Computed values

Q: What does PBEsol at r2SCAN's lattice give for Hf on Al's site next to Si on Al's site in α-Al2O3 in R-3c (charge 0, C3 symmetry)?
A: The mean distance from Si to 3 O neighbours (for the defect's Si) is 1.735 Å.